## Mg5Cu4Zn (space group P4/mmm)
WC results
calculated band gap: 0.00 eV